Within r²SCAN, an In atom (bonded to 6 O; 3.78 Å from the defect) at an O vacancy holding two H (charge 0; as two H on metals; the missing O was bonded to 2 In and 2 Zn; nearest metals In at 2.0 Å, Zn at 2.2 Å, In at 2.3 Å, Zn at 2.5 Å and Zn at 3.5 Å) in reduced-density amorphous InGaZnO4 (ρ = 5.53 g cm⁻³) (remark: not checked against measurements; a learned potential made the glass; with the core hole its sign may differ) is found to have an initial-state In 1s binding-energy shift (relative to its element's mean in the defect-free film) of -0.31 eV and an initial-state In 1s binding-energy shift (relative to the same atom without the defect) of -0.07 eV.